Computed values

Task: estimate the DFT-r2SCAN result for Sc2CoGeSi (space group C2/m).
Answer: states at the Fermi level 0.54 per eV per atom

Task: estimate the DFT-r2SCAN result for RuLi6KO6 (space group R-3m).
Answer: hole mass (in the ab plane) 8.7 m_e and hole mass (along c) 20 m_e

Task: estimate the DFT-r2SCAN result for PdRhLa2 (space group P2_1/m).
Answer: states at the Fermi level 0.60 per eV per atom

Task: estimate the r2SCAN+U shifted to the HSE06 gap result for CrAcO4 (space group I4_1/amd).
Answer: calculated onset above band gap 0.09 eV, onset of direct absorption at 10 per μm 4.35 eV, direct absorption at 589 nm 0.00 per μm and efficiency of an ideal solar cell 0.5 μm thick by direct absorption 7.9 %

Task: estimate the DFT-r2SCAN result for YbIrGe3 (space group I4mm).
Answer: electrons per atom (filled shells, Ge 4s) 1.4, band centre from the Fermi level (filled shells, Ge 4s) -8.76 eV, electrons per atom (filled shells, Ge 4p) 2.6 and band centre from the Fermi level (filled shells, Ge 4p) -3.80 eV

Task: estimate the DFT-r2SCAN result for CsPmSiO4 (space group P21/m) (remark: 4f levels left out).
Answer: calculated band gap 5.34 eV

Q: What does r2SCAN+rVV10 give for C6H8CoO4 (space group P2/c)?
A: The bulk modulus is 21 GPa.

Task: estimate the DFT-r2SCAN result for Pt5RuTi2 (space group Pbam).
Answer: interband ε2 (3 eV) 31 and interband ε2 (5 eV) 7.1